formula & space group & theory & luminous transmittance of a 10 nm thick film [%] \\
\hline
CaSb & P-62m & r²SCAN+rVV10 & 54 \\
BaC8 & P6/mmm & r2SCAN & 68 \\
Ba2RhIrN2 & Pmmm & r2SCAN & 52 \\
CaLaN4 & C2 & r2SCAN & 75 \\
MgPt3Ga2 & P6/mmm & r2SCAN & 30 \\
CaPt3Ga2 & P6/mmm & r2SCAN & 28 \\
PdSn & P6_3/mmc & r2SCAN & 25 \\
Sc2SnC MAX phase & - & r2SCAN & 29 \\